TaTiB4 in P6/mmm, No. 191 / PBEsol (remark: doubtful: two programs disagree under PBEsol) / phonon-limited resistivity along the c axis at 300 K 5.155 μΩ cm
LaBiRuAlO6 in R3, No. 146, at 12 GPa / r²SCAN (remark: doubtful: two programs disagree under PBEsol) / shortest Bi nearest-neighbour distance 2.367 Å / maximum distance from Bi to its first-shell neighbors 2.374 Å
VNiAs in P-62m, No. 189 / MS2 (remark: doubtful: it includes the strain energy of another functional's geometry) / enthalpy of formation -0.5 eV atom⁻¹
antiperovskite Co3MgC / HSEsol / net magnetization 0.9 μ_B/atom
CaMn2Sb2 in P21/m / PBEsol / longitudinal wave velocity of the polycrystalline aggregate 3.951 km s⁻¹ / polycrystalline shear wave velocity 2.242 km s⁻¹ / θ_D^el 269.8 K
MnPd2Pb in Fm-3m, No. 225, +2.4% (001) biaxial strain / HSE06 / computed band gap 0.0 eV
AlAu in P-6m2, No. 187, 3/3 superlattice / PBEsol / density of states within about 0.4 eV of the Fermi energy 0.339 states/eV per atom / orientationally averaged unscreened plasma frequency 7.195 eV / intraband plasma frequency ω_p (E ∥ ab) 7.455 eV / ħω_p,c 6.645 eV / direction-averaged ρλ 10.03 10⁻¹⁶ Ω m² / basal-plane resistivity scaling figure of merit (ρ_0λ) 9.105 10⁻¹⁶ Ω m²
Co2WSi2 in Fmmm, No. 69 / PBEsol+DMFT / largest lasting magnetic moment of any d shell in the paramagnetic regime 0.152 μ_B / max. d-shell μ_inst 1.327 μ_B / quasiparticle mass enhancement factor m*/m_b 1.220
In2Al2N3As in Pm, No. 6 / r²SCAN+SOC / mean atomic volume 15 Å³ per atom
Ba2SeF2 in I4/mmm / LDA (remark: doubtful) / hole effective mass (harmonic mean over directions) 1.001 m0
ordered Ga0.5In0.5S in R3m, No. 160 / LDA / enthalpy of formation -0.6 eV atom⁻¹
Ba3Y in Pmm2, No. 25 / PBEsol / enthalpy of formation 0.2 eV atom⁻¹
ScHgGaAl in Pmmm / PBEsol (remark: without LO-TO splitting) / ω_max(Γ) 283 cm⁻¹
Al3VO4Cl4 in Fmm2, No. 42 / r²SCAN+D3(BJ) / enthalpy of formation -2.6 eV atom⁻¹
ordered In0.5Al0.5N in Pmc21, No. 26, -0.8% (010) biaxial strain / r²SCAN-L / total energy per atom referenced to zero strain 1.791 meV per atom / half-trace of the in-plane stress tensor (compression negative) -2.522 GPa
Ga6P4AsSb in P3m1, No. 156 / HISS / computed smallest direct gap 0.613 eV / hole effective mass (harmonic mean over directions) 0.225 m0